{"formula": "diamond-cubic germanium", "case": "arsenic–sulfur defect pair (As_{Ge}–S_{Ge}), C_3v configuration in the +1 charge state, lattice constants fixed at measured values", "xc": "RPBE", "mean distance from S to 3 Ge neighbours (for the defect's S, 64-site cell, one k-point) [Å]": 2.388}